Calculated properties

Task: estimate the DFT-PBE result for the (100) facet of CrB-type yttrium monosilicide (6.4 Å thick layer).
Answer: nearest-neighbor distance averaged over all atoms 2.685 Å, slab thickness between the outermost nuclei 4.274 Å and shortest nearest-neighbor distance 2.406 Å

Task: estimate the DFT-PBEsol result for the (001) facet of TiW2 (space group Fmmm) (20.0 Å thick layer).
Answer: nearest-neighbor distance averaged over all atoms 2.682 Å, slab thickness between the outermost nuclei 17.65 Å and shortest nearest-neighbor distance 2.650 Å